formula; symmetry; functional; result
C2H10BGa; P2_12_12_1; r2SCAN+rVV10; "number of electrons in occupied 4s states per Ga atom 0.9; band center ε_4s − E_VBM of occupied Ga states -4.61 eV; number of electrons in occupied 4p states per Ga atom 1.2; number of electrons in occupied 2p states per B atom 2.7; band center ε_2p − E_VBM of occupied B states -1.84 eV; number of electrons in occupied 2p states per C atom 3.6"
Zr4Ti2In3N3; C2/c; DFT (r2SCAN); formation energy from the elements -1.19 eV atom⁻¹
YFe2Al10; Cmcm; DFT (r2SCAN); "rigidity modulus 75.6 GPa; modulus of elasticity 182 GPa; Poisson's ratio 0.20; crystallographic density D_x 3.91 g/cm3; bulk modulus B 102 GPa; universal anisotropy factor A_U 0.10"
Rb3Li2TiF9; P-3m1; DFT (r2SCAN); "minimum Li–F interatomic distance 1.84 Å; minimum Ti–F interatomic distance 1.87 Å; minimum Rb–F interatomic distance 2.86 Å"
YWFe11; Imm2; DFT (r2SCAN); "saturation magnetisation μ_0M_s 1.74 T; P(E_F) 7 %"
SrTe3O8; C2/c; DFT (r2SCAN); electron effective mass m* 0.61 mₑ
NaBaCrH6; F-43m; DFT (r2SCAN); "minimum Cr–H interatomic distance 1.72 Å; minimum Ba–H interatomic distance 2.77 Å; minimum Na–H interatomic distance 2.77 Å"
La(OH)2I; P2_1/m; DFT (r2SCAN); "formation energy relative to the convex hull 0.0 meV atom⁻¹; energy of cohesion 4.67 eV atom⁻¹; crystallographic density D_x 5.25 g/cm3; energy of formation including the spin-orbit interaction -2.080 eV atom⁻¹"
Sc4SnC2Se; P-6m2; DFT (r2SCAN); formation energy from the elements -1.08 eV atom⁻¹
ZnPt3O8; R-3m; r2SCAN+rVV10; "reflectivity (450 nm) 20 %; reflectivity (550 nm) 19 %; reflectivity (633 nm) 18 %; reflectivity (650 nm) 18 %"
europium calcium oxyborate (Ca4EuO(BO3)3); Cm; DFT (r2SCAN); "average Bader volume of Ca 11.8 Å³; average Bader volume of Eu 15.4 Å³; average Bader volume of B 1.6 Å³; average Bader volume of O 15.8 Å³"
La2Mg4CuAg; Amm2; DFT (r2SCAN); "spectral extent of optical hyperbolicity 0.00 eV; mean imaginary part of the interband dielectric function from 800 to 2500 nm 40"